Simulation summary

LuInO3 (P21/m) was studied in r2SCAN, where its mean bond length between the In site and its 5 nearest neighbours equals 2.125 Å.